Simulation summary

r2SCAN+rVV10 predicts that Bi2MgTe4 [R-3m] (remark: without LO-TO splitting) has a highest zone-center phonon frequency of 214 cm-1. r2SCAN+rVV10 gives K8TiAs4 [Fd-3m] a highest phonon frequency of 276 cm-1, a highest longitudinal phonon frequency at gamma of 276 cm-1, a mean phonon frequency of 120 cm-1, a Debye temperature of the mean phonon frequency of 230 K, a widest phonon gap of 69 cm-1 and a zero point energy of 22.3 meV/atom. r²SCAN gives Cs2NaVO4 [P21/m] an electronic permittivity of 2.93, an ionic permittivity of 5.11, a refractive index of 1.71, a birefringence of 0.023, a reflectance below the gap of 0.069 and an electronic polarisability of 14.5 Å³ per formula unit. r2SCAN+rVV10 predicts that Rb2GeS3 [C2/m] (at 300 K) has a cubic forces at classical thermal displacements percent of harmonic of 21, a four phonon percent of heat carrying phonons scattering of 26 and a tunnelling percent of conductivity of 22.